## MgSc5N6 [C2/m], (010) surface, 4.7 Å film
r²SCAN results
DOS within ~0.2 eV of E_F: 0.430 states/eV per atom

## WNi3 [I4/mmm], (100) surface, 8.9 Å film
MEAM (force field) results
surface formation energy: 2.10 J/m²

## HgO [P3221], As substituting for O, 1 in 12
rVV10 results
total magnetization of the cell: 1 μB
largest local magnetic moment (spin contribution): 0.298 μB

## Nb2CrMn [P4/mmm], V_Mn^{0}, 32-atom supercell
GGA-PBEsol results
DOS within ~0.4 eV of E_F: 0.826 states/eV per atom

## Cd4Zn2S3Te3 [P3m1], In substituting for Cd (site 2 of 4), 1 in 12
HSE results
remark: doubtful
total magnetization of the cell: 0.500 μB
largest local magnetic moment (spin contribution): 0.161 μB

## Ti2InN [P63/mmc]
HSE12s results
DOS within ~0.4 eV of E_F: 0.370 states/eV per atom

## TiTaNb2N4 [P4mm]
PET-OMat-S (machine-learned potential) results
remark: without LO-TO splitting
highest-frequency Γ mode without LO–TO splitting: 581 cm-1

## Y6Pt13Ga4 [Im-3m], Zn substituting for Pt (next to 6 Y), 1 in 26
HSE results
substitution energy: 2.75 eV

## half-Heusler ZrPdGe (110) surface, film thickness 10.8 Å
GGA-PBEsol results
computed VBM–CBM gap: 0.00 eV

## HfPd2Au (110) surface [P4/mmm], film thickness 7.3 Å
r²SCAN results
surface formation energy: 1.39 J/m²

## SrFe2NAs (100) surface [Cmcm], film thickness 5.8 Å
HSE results
remark: doubtful
work function φ: 3.37 eV

## In4Ga3Sb7 [R3], S_Sb (site 2 of 3), on 1 of 14 sublattice sites
r²SCAN results
a-axis lattice constant: 11.85 Å
c-axis lattice parameter: 11.06 Å
average distance from the impurity site to the 4 nearest atoms: 2.627 Å
ΔV_atom/V_atom: -0.655 %

## BaMo3Te3 (0001) surface [P63/m], film thickness 6.8 Å
HSE results
remark: doubtful
electron affinity: 2.83 eV

## WSeTe, Ga_W in a sheet, x_Ga = 25%
r²SCAN results
thickness t measured between outermost atomic centres: 3.570 Å
average distance from the impurity site to the 8 nearest atoms: 2.911 Å
relative change in area per atom: 8.351 %

## Sn3SiGe4 [Amm2], V_Ge^{0} (site 3 of 3), 32-atom host supercell, chemical potentials taken from the elemental phases
SevenNet-0 (machine-learned potential) results
formation energy E_f: 0.81 eV

## Ca2LaRuO6 [R-3], Ir_Ru, on 1 of 4 sublattice sites
B1WC results
computed HOMO-LUMO gap: 0.000 eV
total magnetization of the cell: 11 μB
largest local magnetic moment (spin contribution): 2.108 μB

## Na3Tl2Br5 [C2/m]
r²SCAN results
harmonic mean of the directional hole effective masses: 1.002 mₑ

## RhPd2Pt6 [Immm]
vdW-DF-C09 results
DOS within ~0.4 eV of E_F: 1.643 states/eV per atom

## pyroxene CaZnGe2O6
GGA-PBEsol results
computed largest energy gap near the Fermi level: 2.511 eV
computed HOMO-LUMO gap: 2.511 eV

## CaMg2S3 [P-3m1], neutral Cu interstitial, 24-atom cell
HSE results
remark: doubtful
computed largest energy gap near the Fermi level: 3.414 eV
total magnetization of the cell: 0.500 μB
largest local magnetic moment (spin contribution): 0.041 μB

## Mg4Rh2PtAu (10-10) surface [R-3m], film thickness 6.4 Å
HSE results
remark: doubtful: it includes the strain energy of another functional's geometry
surface formation energy: 1.69 J/m²

## MgCdSSe [Pm], (010) surface, 10.4 Å film
HSE results
computed VBM–CBM gap: 3.06 eV

## rock-salt niobium carbide [Fm-3m], Sb_Nb, on 1 of 16 sublattice sites
GGA-PBEsol results
substitution energy: 5.91 eV

## MgLa3Zn4 [R-3m]
r²SCAN results
DOS within ~0.2 eV of E_F: 0.755 states/eV per atom

## Pb5SSe2Te2 [I4mm]
GAM results
remark: doubtful
mean high-frequency relative permittivity: 18.77
direction-averaged n(0): 4.332

## Ba2CaPt7B2 [C2/m]
r²SCAN results
a-axis lattice constant: 9.688 Å
unit-cell parameter b: 5.594 Å
c-axis lattice parameter: 8.541 Å

## Mg2Ir5AlB2 [P4/mbm], Pt_Ir (4-fold site), on 1 of 20 sublattice sites
LDA results
DOS within ~0.4 eV of E_F: 0.285 states/eV per atom

## Ti4Al5 (110) surface [I4/mmm], film thickness 12.2 Å
SevenNet-0 (machine-learned potential) results
surface formation energy: 1.63 J/m²

## MoNi3 (10-10) surface [P63/mmc], film thickness 8.7 Å
GGA-PBEsol results
work function φ: 4.70 eV

## Rh3Cu [I4/mmm]
GGA-PBEsol results
DOS within ~0.4 eV of E_F: 1.196 states/eV per atom

## WP2 (tungsten diphosphide) [C2/m], Sn_P (8-fold site), on 1 of 24 sublattice sites
PET-MAD-S 1.6 (machine-learned potential) results
substitution energy: 1.47 eV

## GeSi3C [R-3m], C_Ge^{0}, 40-atom host supercell, chemical potentials taken from the elemental phases
r²SCAN results
formation energy E_f: 4.42 eV